When BaVAs2O8 (C2/m, monoclinic) (at 15 GPa) is calculated with r2SCAN, the first-shell O bond distance (max.) is 1.910 Å and the volumetric change is -17.48 %.
We ran GFN1-xTB (tight binding) on Zr2NiS4 (Cm, monoclinic) (remark: doubtful: it relaxed to a cell whose proportions differ from the given one's by over 8%) and found that its cell volume per atom is 20.5 A^3/atom.